With r²SCAN, we obtain for Zr5As2Te4 (C2/m, no. 12) an E_f of -1.17 eV atom⁻¹. Calculations on VCu2KSe4 (Ama2, no. 40) with r²SCAN yield an E_f of -0.82 eV atom⁻¹. Calculations on barium zinc oxysulfide (BaZnOS) (P63mc, no. 186) with r²SCAN yield an E_f of -1.99 eV atom⁻¹. Calculations on PbSr35Ba18O54 (P1, no. 1) with r²SCAN yield an E_f of -2.85 eV atom⁻¹. Calculations on Ga4MgLa (P6/mmm, no. 191) with r²SCAN yield an E_f of -0.50 eV atom⁻¹. With r²SCAN, we obtain for Nb16V15O76(SeO4) (Cm) an E_f of -2.65 eV atom⁻¹. With r2SCANh, we obtain for BiSc3O (Pm-3m, no. 221) an E_f of -1.42 eV atom⁻¹. Calculations on Ga3Sm2Ge (Pmm2, no. 25) with r2SCAN+rVV10 yield an E_f of -0.84 eV atom⁻¹.